monoclinic MoB2O6 [C2]
functional: r²SCAN
bulk modulus B: 61 GPa

tetragonal strontium chromium osmium oxide (Sr2CrOsO6) [I4/m]
functional: r2SCAN+U
formation enthalpy: -2.48 eV/atom

orthorhombic tungsten nickel carbide (W2NiC2) [Imm2]
functional: r²SCAN
formation enthalpy: 0.11 eV/atom

Ba3Cd2Sc2P2O5 [I4/mmm]
functional: HSE
calculated bandgap energy: 2.17 eV

monoclinic platinum tin oxide (PtSn3O5) [Cm]
functional: r2SCAN+rVV10
formation enthalpy: -1.66 eV/atom

tetragonal Cr6PdGa4 intermetallic [I4/mmm], (001) surface
functional: r²SCAN
E_surf: 1.28 J/m^2

tetragonal CrRu4Ga2Al intermetallic [I4/mmm], (100) surface
functional: r²SCAN
work function Φ: 4.73 eV

Ba2(SO5)(SO3) [Pm]
functional: r²SCAN
total magnetic moment per atom: 0.00 μB per atom